As substituting for Se (site 3 of 3) in Nb2W2S5Se3 in P1 (1 in 6) was studied in HSE06 hybrid DFT (remark: doubtful: it includes the strain energy of another functional's geometry), where its substitution energy E_sub equals 1.76 eV.
Within optB88-vdW, YCuAl in P-62m, no. 189 is found to have a mean density of states in a window of roughly ±0.4 eV centred on E_F of 0.549 states/eV per atom.
Within PET-MAD-S 1.6 (machine-learned potential), Nb12Cu3Pb in Fm-3, no. 202 is found to have a G_Hill of 32.45 GPa, a Young's modulus (Voigt–Reuss–Hill average) of 90.18 GPa, a maximum phonon frequency at Γ (simulation cell) of 236.6 1/cm, a ΔH_mix relative to Nb3Cu (Pm-3n) and Nb3Pb (Pm-3n) of 23.36 meV/atom, a ν_H of 0.390 and a longitudinal sound speed in the polycrystalline material of 4.462 km s⁻¹.
A tungsten-on-scandium substitution (8-fold site) in Sc4Pt3Ag in R-3m, no. 166 (1 in 16) was studied in SCAN+rVV10, where its mean density of states in a window of roughly ±0.4 eV centred on E_F equals 0.613 states/eV per atom.
Within GGA-PBEsol, the (100) facet of AuAl in Pnma, no. 62 (15.5 Å film) is found to have a surface energy of 1.28 J/m².
A neutral In-on-Sb antisite in Au4In2Sb in P21/m (28-atom cell, from the pure elements) was studied in HSE06 hybrid DFT (remark: doubtful: it includes the strain energy of another functional's geometry), where its defect formation enthalpy ΔH_f equals -0.35 eV.
Within r2SCAN meta-GGA, the (101) facet of Ta4CoP in P4/mcc, no. 124 (5.7 Å film) is found to have a workfunction of 4.15 eV.
Ca2RuAlO6 in Fm-3m was studied in r2SCAN meta-GGA (remark: not the ground state), where its bulk modulus equals 193 GPa.
Within r2SCAN+rVV10, epsilon-Fe5Al8 is found to have an E_form of -0.19 eV/atom.
Within optPBE-vdW, the (100) facet of K2NaScF6 in I4/m, no. 87 (8.9 Å film) is found to have an EA of 2.35 eV.
Within HSE06 hybrid DFT, a neutral selenium vacancy (next to 3 Cd and 1 Hg) in Cd4HgS2Se3 in Cm, no. 8 (30-atom cell, from the pure elements) (remark: doubtful: it includes the strain energy of another functional's geometry) is found to have a defect formation enthalpy ΔH_f of 2.33 eV.
Within DFT-LDA, BiTeS2O in P4/nmm, no. 129 is found to have a mean density of states in a window of roughly ±0.4 eV centred on E_F of 0.191 states/eV per atom.